First-principles data

We ran SevenNet-l3i5 (machine-learned potential) on a sheet of SnPb2Ge3Se6 and found that its ΔE$_{mix}$ vs. isostructural 2D SnGeSe$_{2}$ and 2D PbGeSe$_{2}$ is -1.440 meV per atom.
We ran RPBE on the W$_{2}$MoSi$_{6}$(100) surface [C2/m] (11.7 Å film) and found that its DOS within ~0.2 eV of E$_{F}$ is 0.429 states/eV per atom.
We ran DFT (r2SCAN) on Na$_{3}$Ba$_{3}$BiP$_{2}$ [P-6] and found that its harmonic average of the effective mass of holes over crystal directions is 0.303 m0, its Hill shear modulus is 20.01 GPa, its E$_{Hill}$ is 49.55 GPa, its ω$_{max}$(Γ) of the simulation cell is 184.8 cm^-1, its Poisson's ratio (Voigt–Reuss–Hill average) is 0.238 and its polycrystalline longitudinal sound velocity is 3.631 km s⁻¹.
When the HfSiO$_{4}$(010) surface [Cmmm] (13.0 Å film) is calculated with revTPSS, the ionisation energy is 7.3 eV.